First-principles data

Within r2SCANh, Li2PbGeS4 (I-42m, #121) is found to have a theoretical lowest direct bandgap of 3.22 eV.
EuGa2Se4 (Fddd, #70) (structure relaxed with r2SCAN+rVV10) was studied in r2SCANh, where its theoretical lowest direct bandgap equals 1.36 eV.